Calculations on Rh2W in No. 11 with r2SCAN yield an a of 2.755 Å, a cell length b of 4.376 Å, a c lattice constant of 7.228 Å, a ρ of 15.12 g/cc, an average nearest-neighbor distance of 2.693 Å and an average distance from W to its 12 nearest neighbors of 2.721 Å.
Calculations on the (100) surface of Cs2CuAuBr6 in I4/mmm (15.1 Å film) with HISS+SOC yield a valence band maximum below the vacuum level of 6.96 eV.
With HSEsol, we obtain for the (10-11) surface of Zr2HfAl4C6 in No. 166 (8.6 Å film) a workfunction of 4.21 eV.
With HISS, we obtain for the point defect V(Cu)⁰ in Cu3Ti4O12 in No. 204 (38-atom cell) a density of states within about 0.4 eV of the Fermi energy of 0.383 states/eV per atom.
With HSE06, we obtain for the (100) surface of Ti2Sc2Ge2N in No. 139 (6.0 Å film) (remark: doubtful: it includes the strain energy of another functional's geometry) a surface energy σ of 1.72 J m⁻².
Calculations on a (10-11) film of CoPt4 (about 7 Å thick ({733} on the underlying cubic axes)) with mBEEF yield a workfunction of 5.70 eV.
With PBEsol, we obtain for Ti4CrGa3 in I4/mmm a density of states within about 0.2 eV of the Fermi energy of 0.700 states/eV per atom, a G_Hill of 36.55 GPa, an isotropic Young's modulus in the Voigt–Reuss–Hill (VRH) scheme of 101.1 GPa, a C11 of 231.1 GPa, a C12 of 57.77 GPa and a C13 of 141.1 GPa.
With PBEsol, we obtain for the point defect As(Te) (site 2 of 4) in Cd7Se3Te4 in No. 1 (1 in 8) a substitution energy of 1.37 eV.